DFT results

We ran SevenNet-0 (machine-learned potential) on the (11-20) surface plane of trigonal PbGeTeO6 (space group P312) (10.2-Å-thick slab) and found that its E_surf is 0.75 J/m².

We ran GGA-PBEsol on a neutral missing lanthanum atom (v_La) (12-fold site) in trigonal La6RhSn2 (space group P31m) (periodic cell with 27 atoms) and found that its N(E) within ~0.4 eV of EF is 1.177 states/eV per atom.

When the (010) surface plane of monoclinic Ni3Sb2As2 (space group P2_1/c) (9.5-Å-thick slab) is calculated with GGA-PBEsol, the E_surf is 0.94 J/m².

We ran HSE06 hybrid DFT on beta-RbCuC2 and found that its calculated min. direct gap is 3.306 eV.

We ran HSE06 hybrid DFT on a neutral Se-on-S antisite in Rb2As2SSe3 (space group P1) (32-atom cell, from the pure elements) and found that its formation enthalpy is 0.10 eV.

When Zn substituting for Mg in MgLaSn2 (space group I-42m) (1 in 8) is calculated with r2SCAN meta-GGA, the unit-cell edge length a is 8.343 Å, the c lattice constant is 12.55 Å, the mean dopant–neighbour distance over the 5 closest atoms is 3.029 Å and the change in average atomic volume is -0.565 %.

We ran HSE06 hybrid DFT on a neutral Hg-on-As antisite in Cs2K2HgAs2 (space group R-3m) (28-atom cell, from the pure elements) (remark: doubtful: it includes the strain energy of another functional's geometry) and found that its formation enthalpy is 1.83 eV.

When the (001) surface of BaAg2HfSe4 (space group I222) (12.7 Å film) is calculated with r2SCAN meta-GGA, the IP is 5.22 eV.

We ran GGA-PBEsol on Na substituting for Sr in SrCa2Pt9 (space group R-3m) (1 in 4) and found that its N(E) within ~0.4 eV of EF is 0.570 states/eV per atom.

We ran mTASK on Hf3AlN2 (space group P63/mmc) and found that its N(E) within ~0.4 eV of EF is 0.288 states/eV per atom.

We ran SCAN+rVV10 on Ag2Hg6BiSbO12 (space group R-3) and found that its hole conductivity effective mass (directional harmonic mean) is 1.498 m0.

When the (110) surface plane of cubic AcSCl (space group F-43m) (7.4-Å-thick slab) is calculated with r2SCAN meta-GGA, the E_surf is 0.54 J/m².